Calculated properties

compound & case & theory & remark & result \\
\hline
interstitial N at the coincidence interface of NiAl(110) with two sheets of graphene & most stable site, one solute atom per 1.04 nm², matched at 9:20 surface cells, rotated by 30°, graphene strained by 0.8% and -1.2% & r2SCAN+rVV10 & an idealized interface, with no sites tried inside the graphene & distance from the N solute to the nearest Ni atom 1.84 Å; distance from the N solute to the nearest Al atom 1.97 Å; net atomic charge of the N solute (Bader) -1.97 e; Hirshfeld-partitioned magnetic moment of solute N 0.00 Bohr magnetons; atomic volume of the N solute (Voronoi) 11.1 Å³ \\
c-Si & pair made of the O interstitial and a monovacancy, lowest-energy configuration for each charge state & HSE06 & a charge isn't stable at this strain & E_f(strained) − E_f(unstrained) for q = +1 at EF = E_VBM, hydrostatic ΔV/V0 = -1.5% -48 meV; formation energy shift for q = +1 at EF = EV under -2% in-plane biaxial strain on (001), energetically preferred orientation -254 meV; formation energy shift for q = +1 at EF = EV under +2% in-plane biaxial strain on (001), energetically preferred orientation 84 meV; change in defect formation energy at -1% strain under uniaxial stress along [110] for charge state +1, most favorable orientation, Fermi level at the VBM -54 meV \\